First-principles data

Crystal, Case, Functional, Remark, Quadrupole coupling C_Q of ¹¹⁵In [MHz]
"a-InGaZnO4 (low density, 5.24 g/cc)", "In atom (bonded to 5 O at 2.06 to 2.20 Å), no defects, quench #4", LAK on r²SCAN geometries, "such values missed their lab check, which had only other elements; a learned potential made the glass; the sign means little, as η is near 1", 146